Simulation summary

Calculations on a complex of an interstitial F atom and a substitutional Ba impurity at the Hf site in monoclinic HfO2 (charge 0, spin 1/2, about C1 symmetry, nucleus: Ba with 1 F at 2.40 Å and 7 O at 2.41 to 2.70 Å, part of the defect, 2.43 Å from the atom with the most spin) with r²SCAN on HSE06 geometries (remark: a lower, rearranged state exists) yield a quadrupole coupling eQVzz/h of ¹³⁷Ba of 91.1 MHz and a net spin on the atom (in its Voronoi cell) of 0.038 electrons.